Crystal, Symmetry, Theory, Result
Na3GeTe3, #14, r²SCAN+rVV10, main component Vzz of the EFG tensor at Ge -3.81 ×10²¹ V/m²; Ge quadrupolar asymmetry parameter ηQ 0.22; Ge quadrupolar coupling constant CQ (absolute value) 18.1 MHz; highest zero-field quadrupole resonance frequency of the Ge nuclei 3.00 MHz
La2Pd3Al5, #72, r2SCAN, La 5d partial density of states at the Fermi level per eV per La atom 0.78; La 4f partial density of states at the Fermi level per eV per La atom 0.079; Pd 4d partial density of states at the Fermi level per eV per Pd atom 0.23; Al 3p partial density of states at the Fermi level per eV per Al atom 0.42
ScRhZn4, #216, r2SCAN, average atomic basin volume of scandium from Bader analysis 10.7 Å3; average atomic basin volume of rhodium from Bader analysis 20.9 Å3; average atomic basin volume of zinc from Bader analysis 13.6 Å3
Nb8Co2RhSb4, I-42m, r2SCAN, average atomic basin volume of niobium from Bader analysis 15.8 Å3; average atomic basin volume of cobalt from Bader analysis 13.7 Å3; average atomic basin volume of rhodium from Bader analysis 20.5 Å3; average atomic basin volume of antimony from Bader analysis 24.0 Å3